First-principles data

NbKO<sub>3</sub> in Amm2, No. 38 was studied in HSE06, where its calculated smallest direct gap equals 4.158 eV. Within HSEsol, a two-dimensional crystal of ZrS<sub>2</sub> (biaxially strained in plane by +1.5%) is found to have a calculated smallest direct gap of 2.585 eV.